DFT results

According to transition-state theory on ωB97M-V//r²SCAN+rVV10, the reaction O-H* + VO(OiPr)3 → O-V(OH)(OiPr)3* (addition across a double bond) on hydroxylated α-cristobalite SiO₂(101) with 4.9 single silanols per nm² (periodic surface cell, 1.63 nm²) (remark: not checked against measurements) has a log10 of the rate constant of crossing the barrier in s⁻¹ (from the adsorbed state, 100 °C) of -3.8, a log10 of the rate constant of crossing the barrier in s⁻¹ (from the adsorbed state, 200 °C) of -0.4, a log10 of the rate constant of crossing the barrier in s⁻¹ (from the adsorbed state, 300 °C) of 1.8 and a log10 of the rate constant of crossing the barrier in s⁻¹ (from the adsorbed state, 400 °C) of 3.4. At the PBEsol level, an isolated Cr atom adsorbed at the B-type ledge of Al(111) (triangular microfacet geometry) (remark: the same calculation in r2SCAN+rVV10 missed its lab check on metal adatoms; the adatom is metastable, as it's lower once it enters or rearranges the surface) shows an adsorption energy at the step's foot, from the free atom (negative if bound) of -3.202 eV. According to HSE06, interstitial W in alpha-SnO [P4/nmm] (remark: an unsure finite-size correction; a lower state may be missing; spin-orbit coupling matters here, and is left out; less sure for a partly filled d or f shell; this method missed its lab check) has a transition level below conduction band (+1/0) of 0.03 eV. At the r²SCAN with semicore states level, an O atom (bonded to 1 In, 1 Ga and 1 Zn at 1.85 to 2.17 Å) in amorphous 3:2:1 indium-gallium-zinc oxide (no defects, quench #4) (remark: such values missed their lab check; a learned potential made the glass) shows a quadrupole coupling C_Q of ¹⁷O of 5.56 MHz. According to r²SCAN, the recoil ejection of SiCl from the surface of Si(100)-(2×1), with one OH and one H on each dimer, and every OH on the same side of the row, then modified (OH replaced by Cl: 0.8 per nm²) (kick along the outward normal to the group SiCl as a whole, which has 3 Si-Si bonds to the surface and whose Si lies 2.10 Å below the highest atom, 1.18 nm² cell at 0 K) (remark: on a coarse k-mesh that may miss the band edges) has a computed band gap of the slab (before the kick) of 1.59 eV. At the HSE06 level, Mg on Al's site next to Y on Al's site in wurtzite AlN [P63mc] (charge +1, spin 1, about C1 symmetry, nucleus: Al with 4 N at 1.86 to 1.94 Å, 4.69 Å from the atom with the most spin) shows a quadrupole coupling eQVzz/h of ²⁷Al of 9.37 MHz, a field-gradient asymmetry η of 0.11, a net spin on the atom (in its Voronoi cell) of -0.001 electrons, a net s spin on the atom (in its PAW sphere) of -0.003 electrons, a net p spin on the atom (in its PAW sphere) of -0.003 electrons and a net d spin on the atom (in its PAW sphere) of 0.005 electrons. At the RPBE//rev-vdW-DF2 level, Al/Ru-terminated RuAl(110) with adsorbed H₂ (remark: the same calculation in rev-vdW-DF2 missed its lab check) shows an adsorption energy (negative if bound) of -0.56 eV. According to r²SCAN, the complex formed by a Ti-for-Zr substitution and a Sc-for-Zr substitution in baddeleyite (ZrO₂) (charge state -1) (remark: such values missed their lab check, which had only other elements) has an initial-state Zr 3d binding-energy shift from the perfect crystal (one atom 3.1 Å from the defect's centre) of -0.13 eV. According to RPBE//r²SCAN+rVV10, the removal of one surface atom as NH3(g) on GaN(10-10), with one OH on each top Ga and one H on each top N, after adsorbing 4.1 HF per nm² (0.99 nm² cell) (remark: not checked against measurements; a rebuilt layer, which a real surface needn't reach; an upper bound) has a removal energy (at the easiest site found, with any ligands taken from the surface) of 0.33 eV. According to rev-vdW-DF2, the surface reaction H₂O(ads) + F(ads) → HF(ads) + OH(ads) on Rh(111) bearing 11.9 preadsorbed F per nm² (cell cross-section 1.01 nm^2) (remark: this method missed its lab check on clean surfaces' barriers; the barrier may be too low, as DFT didn't follow the whole path) has an activation barrier from the separately adsorbed reactants of 0.86 eV. According to ωB97X-D3(BJ), the transition state of the gas-phase abstraction Co(EtCp)2 + CH3 → Co(cyclo[C(CH2CH2)CHCHCHCH])(EtCp) + CH4 (triplet path) has a magnitude of the imaginary frequency of 1821 cm-1, a total Hirshfeld charge on the first reactant's atoms of 0.02 e and a net spin population on the first reactant's atoms of 1.50. At the HSE06 on r²SCAN geometries level, an O atom (bonded to 4 Zn; 3.47 Å from the defect) at an O vacancy holding two H (charge 0; as two H on metals; the missing O was bonded to 2 In and 2 Zn; nearest metals Zn at 1.8 Å, In at 2.2 Å, In at 2.4 Å, Zn at 2.6 Å and Ga at 3.3 Å) in amorphous 1:1:2 indium-gallium-zinc oxide (remark: such values missed their lab check; a learned potential made the glass) shows a quadrupole coupling C_Q of ¹⁷O of -1.81 MHz. According to LAK on r²SCAN geometries, an O atom (bonded to 3 Ga; 3.46 Å from the defect) at interstitial H (charge -1; as a hydroxyl; nearest metals Ga at 2.3 Å, Ga at 2.8 Å, Ga at 2.8 Å, Ga at 2.8 Å and Ga at 3.2 Å) in amorphous In-Ga oxide (In:Ga = 1:5) (remark: such values missed their lab check; a learned potential made the glass; the structure isn't a minimum in HSE06; metals trap two of the electrons, and in HSE06 such forms are almost never as stable as charge +1) has a quadrupole coupling C_Q of ¹⁷O of 4.77 MHz. At the rev-vdW-DF2//r²SCAN+rVV10 level, a-Si₂N₂O with NH₂, OH and NH at 1.7, 3.4 and 3.4 per nm² respectively, after adsorption of 5.1 HCl per nm² (1.18 nm^2 surface supercell) (remark: a rebuilt layer, which a real surface needn't reach; one patch of a glass that a learned potential made; the starting surface has a lower form) shows a shift of the vacuum level from the unmodified surface (against the potential deep in the slab) of 1.03 eV. At the r²SCAN+rVV10 level, a vertical heterostructure of one ZrSe₂ monolayer on one polar α-In₂Se₃-type Al₂Se₃ monolayer (1×1 on 1×1 cells, the polar layer strained to fit) (remark: not checked against measurements) shows a biaxial strain of the α-In2Se3-type Al2Se3 layer of 1.16 %, a magnitude of the electrostatic potential step across a lone α-In2Se3-type Al2Se3 layer on this lattice of 1.912 V and a biaxial strain of the ZrSe2 layer of 0.00 %. According to PBEsol on HSE06 geometries, the complex formed by a Zn-for-Sn substitution and a F-for-O substitution in rutile SnO₂ (charge 0, spin 1/2, about Cs symmetry, nucleus: Sn with 6 O at 2.03 to 2.09 Å, 4.8 Å from the atom with the most spin, mean of 2 alike) (remark: the isotropic part lacks core polarization) has an isotropic ¹¹⁹Sn hyperfine coupling a of 30.7 MHz and an axial ¹¹⁹Sn hyperfine coupling b (A∥ = a + 2b) of -0.51 MHz.